Computed values

Calculations on the (1 1 1) surface plane of Mg(NO3)2 (magnesium nitrate) in Pa-3 (3 O termination above N3O3, from the bulk band edges) with HSE06 yield an IP of 9.48 eV.
With HSE06, we obtain for a Sr2Cu3O4Cl2(1 1 2) slab in I4/mmm (Cu2O2 termination above Sr, from the bulk band edges) an IP of 4.76 eV.
With HSE06, we obtain for the (10-11) surface plane of zinc cobalt fluoride ZnCoF6 in R-3 (a half layer of Zn termination above F, from the bulk band edges) an IP of 11.63 eV.
With HSE06, we obtain for the (01-11) surface plane of magnesium niobium oxide Mg3Nb6O11 in P-3m1 (Nb4O5 termination above Mg, from the bulk band edges) an IP of 4.18 eV.